First-principles data

Fe3Ni4 in I4/mmm; r²SCAN; energy of formation: -0.05 eV per atom
PdSnF6 in R-3; r2SCAN+rVV10; energy of formation: -2.25 eV per atom